fluorinated α-Al2O3 (0001) surface with an F coverage of 10.2 nm⁻², top Al atom (originally bonded to 3 F and 3 O) carrying 1 CO, reconstructed surface, 1.37 nm² cell; r²SCAN+rVV10 (remark: the surface has many rebuilt forms, and lower ones may exist); Δz of the Al atom (positive outward) 0.01 Å